DFT results

| compound | case | theory | result |
|---|---|---|---|
| Ga$_{0.75}$Sc$_{0.25}$N:Al (25 cat%), layered hexagonal structure with the layers fixed flat | σ = 0, single SQS configuration, Ga$_{24}$Sc$_{12}$Al$_{12}$N$_{48}$ | r2SCAN+rVV10 | Ga effective coordination number 4.1; average bond length of Ga 1.996 Å; Al effective coordination number 4.3; average bond length of Al 1.960 Å; Sc effective coordination number 4.7; average bond length of Sc 2.118 Å |
| w-GaN with 12.5% Ge and 4.17% compensating vacancies on the cation sublattice | σ = 0, single SQS configuration, Ga$_{40}$Ge$_6$N$_{48}$ | r2SCAN+rVV10 | Ga effective coordination number 4.0; average bond length of Ga 1.940 Å; Ge effective coordination number 3.8; average bond length of Ge 1.864 Å; N effective coordination number 3.8; average bond length of N 1.928 Å |
| magnesium and titanium co-doped GaN, rocksalt phase, at 4.17% and 4.17% of the cation sites, respectively | σ = 0, single SQS configuration, Ga$_{44}$Mg$_2$Ti$_2$N$_{48}$ | r2SCAN+rVV10 | Ga effective coordination number 6.0; average bond length of Ga 2.105 Å; Ti effective coordination number 5.9; average bond length of Ti 2.084 Å; Mg effective coordination number 6.0; average bond length of Mg 2.179 Å |
| vacancy-compensated Ga-doped ZrO$_2$ (monoclinic, P21/c) with 12.5% Ga on cation sites and 3.12% vacancies on O sites | epitaxial constraint: polar phase (111), biaxial strain +2%, orientation of lowest energy for this phase, 1 SQS, Zr$_{28}$Ga$_4$O$_{62}$ | r2SCAN+rVV10 | Ga effective coordination number 4.9; average bond length of Ga 1.958 Å; Zr effective coordination number 6.5; average bond length of Zr 2.137 Å; O effective coordination number 3.3; average bond length of O 2.110 Å |